PBE+U predicts that RbNi2F6 (C2/c) has a net magnetic moment of 0.00 μB/atom.
PW91 predicts that Ca3PbS (Pm-3m, #221) (1 GPa) has a volume of 29.6 Å³/atom.
GGA-PBEsol gives In2NiSn (P4/mmm, #123) a calculated band gap of 0.00 eV.
MACE-MPA-0 (machine-learned potential) gives Ga3AlS6 (R3) a formation energy of -0.61 eV/atom.
r²SCAN+rVV10 predicts that HfZrVO6 (P3m1, #156) has a density of states within about 0.2 eV of the Fermi level of 0.312 states/eV per atom, a spin polarisation near the Fermi level of 100 % and a largest spin moment on one atom of 1.139 μB.
SCAN predicts that an atomically thin sheet of MnBi2Te4 has a largest spin moment on one atom of 4.324 μB.
rev-vdW-DF2 predicts that PbSnI4 (R-3m, #166) has a lowest optical phonon at the zone centre (negative if imaginary) of 19.12 cm⁻¹.
optB88-vdW predicts that Co2PdFe (P21/m, #11) has a net magnetic moment of 1.54 μB/atom.